Computed values

Task: estimate the DFT-r2SCAN result for AuAgPdCa (I-4m2, #119).
Answer: width of the hyperbolic region 0.00 eV and mean ε2 over 800–2500 nm (interband only, no Drude term) 23

Task: estimate the DFT-r2SCAN result for AlZnCu2Sc4 (R-3m, #166).
Answer: heat of formation -0.34 eV atom⁻¹

Q: What does DFT-HSE06 give for ZnCaGe2O6 (C2/c, #15)?
A: The calculated band gap is 4.88 eV.

Q: What does r2SCAN+rVV10 give for C11H14ClN3O (P2_1, #4)?
A: The heat of formation is -0.23 eV atom⁻¹.